DFT results

Within r²SCAN+rVV10 with HSE06 band edges, Ag vacancy in AgCuCdSnSe4 [I-4] (in the growth that favours it most) is found to have a formation energy E_f of the defect with charge 0 for a Fermi level at the top of the valence band of 0.69 eV and a formation energy E_f of the defect with charge -1 for a Fermi level at the top of the valence band of 0.72 eV. Y vacancy in Y3Ga5O12 [Ia-3d] was studied in r²SCAN with HSE06 band edges (remark: further charges may be stable), where its emission bandwidth at 300 K for electron capture by a center of charge -2 equals 0.68 eV. Within DFT-r2SCAN, the ZnTlPO4 (100) surface [P21] (terminated by Tl over O) is found to have a vertical relaxation of surface thallium (negative towards the centre of the slab) of -0.23 angstrom. Within r²SCAN+rVV10 with HSE06 band edges, interstitial Sb in wurtzite GaSb [P63mc] is found to have an emission bandwidth at 300 K for electron capture by a center of charge +1 of 0.18 eV. Within PBE0, Mg on Al's site next to Mg on Al's site in theta-Al2O3 [C2/m] is found to have a (+1/0) donor level above the valence band of 0.89 eV, a (0/-1) acceptor level above the valence band of 1.09 eV and a (-1/-2) double acceptor level above the valence band of 1.39 eV. the Fe2ScSi2 (110) surface [Pbcm] (terminated by Si over Fe) was studied in DFT-r2SCAN, where its mean tensile surface stress (τ11 + τ22)/2 equals -0.9 N/m. the MnTe2S6 (10-1) surface [C2/m] (terminated by S over Te, from the bulk band edges) was studied in DFT-HSE06, where its E_vac − E_VBM equals 5.36 eV. the Al3NaCs2F12 (01-12) surface [R-3m] (terminated by a half-occupied layer of F over Cs, from the bulk band edges) was studied in DFT-HSE06, where its E_vac − E_VBM equals 9.85 eV.